When electrons in K2Pt [Fm-3m] is calculated with r2SCAN + SOC (remark: The undoped crystal's own electrons and holes change the coefficient by 10 μV/K or more up to 10¹⁸ per cm³ at 900 K, and the second set's often at heavier doping and lower temperature too. Those values hang on the gap, and on giving electrons and holes the same relaxation time. HSE06 gives these bands a gap of 1.79 eV), the absolute Seebeck coefficient S(T = 300 K) at doping level N = 1e+18 cm⁻³ is -526 uV/K, the absolute Seebeck coefficient S(T = 300 K) at doping level N = 1e+19 cm⁻³ is -329 uV/K, the absolute Seebeck coefficient S(T = 300 K) at doping level N = 1e+20 cm⁻³ is -149 uV/K and the absolute Seebeck coefficient S(T = 300 K) at doping level N = 1e+21 cm⁻³ is -42 uV/K.
When electrons in Bi2Se2S [R-3m] is calculated with HSE06 + SOC, the absolute Seebeck coefficient S(T = 900 K) at doping level N = 1e+18 cm⁻³ is -75 uV/K, the absolute Seebeck coefficient S(T = 900 K) at doping level N = 1e+19 cm⁻³ is -159 uV/K and the absolute Seebeck coefficient S(T = 900 K) at doping level N = 1e+20 cm⁻³ is -107 uV/K.
When holes in InAl2P3 [Cc] is calculated with r2SCAN + SOC, the absolute Seebeck coefficient S(T = 900 K) at doping level N = 1e+18 cm⁻³ is 727 uV/K, the absolute Seebeck coefficient S(T = 900 K) at doping level N = 1e+19 cm⁻³ is 528 uV/K, the absolute Seebeck coefficient S(T = 900 K) at doping level N = 1e+20 cm⁻³ is 332 uV/K and the absolute Seebeck coefficient S(T = 900 K) at doping level N = 1e+21 cm⁻³ is 147 uV/K.
We ran r2SCAN+rVV10 on Cd3BeTe4 [I-42m] and found that its Cd-projected mean phonon frequency is 96 cm-1, its Be-projected mean phonon frequency is 402 cm-1 and its Te-projected mean phonon frequency is 110 cm-1.
We ran PBEsol+U on Sc3VO6 [R-3] and found that its maximum polar-mode LO frequency ω_LO is 718 cm-1.
We ran r2SCAN on ZrAl8C7 [R-3m] (600 K) and found that its κ_lat (a axis) is 10 W/m·K, its κ_L along b is 10 W/m·K and its lattice thermal conductivity along [001] is 4.3 W/m·K.
We ran r2SCAN + SOC on electrons in Ba2InGaO5 [Imma] and found that its absolute Seebeck coefficient S(T = 600 K) at doping level N = 1e+18 cm⁻³ is -423 uV/K, its absolute Seebeck coefficient S(T = 600 K) at doping level N = 1e+19 cm⁻³ is -231 uV/K and its absolute Seebeck coefficient S(T = 600 K) at doping level N = 1e+20 cm⁻³ is -80 uV/K.
We ran r2SCAN+U+rVV10 on C10H16CoO10 [P-1] and found that its constant-volume specific heat capacity at 298 K is 1.08 J g⁻¹ K⁻¹.
We ran HSE06 on Ca2YNbO6 [P21/c] and found that its ion-clamped dielectric constant is 4.02, its optical index n is 2.00, its refractive index anisotropy (Δn) is 0.025, its normal-incidence reflectivity from ε_∞ is 0.112 and its electronic polarizability α_e is 15.6 Å³ per formula unit.
We ran r2SCAN on CaMgGe2O6 [C2/c] (remark: without LO-TO splitting) and found that its ω_max(Γ) is 854 cm-1.
We ran r2SCAN+U and HSE06 on V5W3O20 [P1] and found that its k²_max (thickness-shear mode) is 5.1 %, its highest e_31,f under substrate clamping is 0.68 C m⁻² and its maximum harvesting FOM (e_31,f)²/(ε_0ε_r) is 3.7 GPa.
When ε-Fe5Al8 is calculated with r2SCAN, the dν/dP of the highest-wavenumber mode is 4.0 cm-1/GPa, the mode Grüneisen parameter of the highest-frequency phonon is 1.24, the smallest Gruneisen parameter of phonon modes at 50 cm-1 and above is 1.24 and the incompressibility is 132 GPa.